trigonal CdHgSSe (P3m1)
functional: PET-OMat-S (machine-learned potential)
remark: without LO-TO splitting
highest zone-center phonon: 231 cm⁻¹

orthorhombic Ga₂AlAs₃ (Imm2), (001) plane strained biaxially by +0.8%
functional: GFN1-xTB (tight binding)
remark: without LO-TO splitting
highest zone-center phonon: 319 cm⁻¹

orthorhombic In₂GaAl₂P₅ (Imm2)
functional: PET-OMat-S (machine-learned potential)
remark: without LO-TO splitting
highest zone-center phonon: 427 cm⁻¹

trigonal Se (P3221)
functional: optB88-vdW
remark: without LO-TO splitting
highest zone-center phonon: 196 cm⁻¹
experiment: highest zone-centre phonon = 237 cm⁻¹ (trigonal selenium, single crystal, A1, Raman)